Simulation summary

Crystal  System  Functional  Remark  ΔEB(Co 2p3/2) relative to the substrate line [eV]  Initial-state part of BE(Co 2p3/2) − BE(substrate Co 2p3/2) [eV]  Co 2p3/2 final-state shift vs. the substrate line [eV]
clean Co(0001) surface  surface Co atom (bonded to 9 Co, and to C of the adsorbate; 0.1 Å above the adsorbate-free surface's top heavy atom) beside intact adsorbed Pt(MeCp)Me3, surface coverage 1.19 nm⁻²  r²SCAN ΔSCF on r²SCAN+rVV10 geometries  its lab check passed, but had no case like this; at best metastable, as a reacted form is lower; about the mean of a spin-split line  -0.10  -0.17  0.07
pristine CoSi₂(111) terminated by a complete Si–Co–Si triple layer  surface Co atom (bonded to 7 Si, and to Mo of the adsorbate; 0.8 Å below the adsorbate-free surface's top heavy atom) beside intact adsorbed MoOCl4, surface coverage 0.91 nm⁻²  r²SCAN ΔSCF on r²SCAN+rVV10 geometries  its lab check passed, but had no case like this; partly dissociated, with a bond stretched by over 18%; at best metastable, as a reacted form is lower  -0.13  -0.09  -0.04